[r2SCAN+rVV10] BCl3 adsorbed on amorphous SiO2 with 2.1 OSiMe3 and 2.1 OH per nm², molecular adsorption, coverage 0.69 nm⁻² (remark: distant slab atoms move, so it may depend on the cell's size; one small patch, and a learned potential made the glass; the surface is metastable, as it has a lower form; at best metastable, as a reacted form is lower in r2SCAN+rVV10): shortest B(adsorbate)-O(surface) bond length = 1.58 Å, largest B-Cl bond length change upon adsorption = 0.102 Å